Crystal & Space group & Case & Method & Remark & Result \\
\hline
VGe2 & P6222 & (11-20) surface, 4.0 Å film & DFT (LDA) & - & density of states N(E) averaged over approximately EF ± 0.2 eV 0.736 states/eV per atom \\
TiCo₂Al₂ & R3m, #160 & (112̄0)-oriented surface, thickness t = 5.5 Å & DFT-PBEsol & - & average nearest-neighbor distance ⟨dNN⟩ 2.292 Å; extent of the slab's atomic coordinates along the surface normal 4.478 Å; minimum interatomic distance 2.175 Å \\
Cs₃KCl₄ & Cmmm, #65 & neutral K vacancy (V_K), 32-atom simulation cell & DSH & doubtful: the run may have ended in a false, metastable or unconverged electronic or spin state & calculated widest gap in the density of states around EF 7.437 eV; calculated energy gap between occupied and unoccupied states 0.000 eV; maximum local spin moment 0.182 Bohr magnetons \\
RuIr4 & I4/m & (110) surface, 8.5 Å film & optB88-vdW & - & density of states N(E) averaged over approximately EF ± 0.2 eV 1.246 states/eV per atom \\
Ca₄Zn₄AsP₃H₄ & Cm, #8 & - & evGW0@r2SCAN & - & calculated bandgap energy 1.98 eV \\
RbNaPb₂SbAs & Cm, #8 & - & r2SCAN0 & - & volume 33.9 Å³/atom \\
Cs₃RbK₂Sb₂ & P3m1, #156 & (112̄0)-oriented surface, thickness t = 12.3 Å & DFT-PBEsol & - & ionization potential (IP) 2.38 eV \\
KHO & P2₁/c, #14 & (010)-oriented surface, thickness t = 9.8 Å & DFT-r2SCAN & - & ionization potential (IP) 4.25 eV \\